crystal	symmetry	system	theory	remark	result
GeSb2Te4	R3m	+1.2% strain applied along the [11-20] axis	mTASK	-	computed minimum vertical band gap 0.192 eV
PtIrNi	Imma	at a pressure of 4.5 GPa	hybrid DFT (HSE06)	-	computed bandgap 0.00 eV
LiSb3O4Br2	Amm2	-1% biaxial strain in the (100) plane	DFT (r2SCAN)	-	average electron effective mass 0.57 m_e
Sn2ZnMgP4O16	C2/m	biaxial ε∥ = +1.5%, (001) plane	MACE-MPA-0 (machine-learned potential)	-	cell volume per atom 12.5 Å3/atom
In2Cu2Ni2TiHf	P-4m2	ordered P-4m2 structure with 33% unlike-atom pairs	DFT-PBEsol	-	cell volume per atom 15.3 Å3/atom
Cu4Cr	P-1	-	DFT-PBEsol	not the ground state	average DOS within approximately ±0.4 eV of the Fermi level 0.586 states/eV per atom; maximum spin magnetic moment on a single atom 3.039 μ_B
Cu	R-3m	-	r2SCAN+rVV10	-	average DOS within approximately ±0.2 eV of the Fermi level 0.292 states/eV per atom; Fermi-surface average of vF 10.61 10⁵ m/s
L12 Pt3Ti	Pm-3m	-1% strain applied along the [110] axis	WC	doubtful	average DOS within approximately ±0.2 eV of the Fermi level 0.472 states/eV per atom; Fermi-surface average of vF 2.388 10⁵ m/s
Gd2YMn4Sn4	Immm	-	MS0	not the ground state; doubtful: it includes the strain energy of another functional's geometry	ΔHf -0.40 eV atom⁻¹
NaScS2O8	C2/m	-	DFT (r2SCAN)	-	ΔHf -2.21 eV atom⁻¹
PbHg3S2Se2	Cmm2	-	B1WC	-	computed bandgap 1.15 eV
Ir3Ti2Sc2	R-3m	+3% axial strain along [1-100] at fixed cross-section	DFT-PBEsol	-	average DOS within approximately ±0.2 eV of the Fermi level 0.481 states/eV per atom; strain-induced change in total energy 11.21 meV atom⁻¹; axial stress under uniaxial loading (tensile positive) 7.387 GPa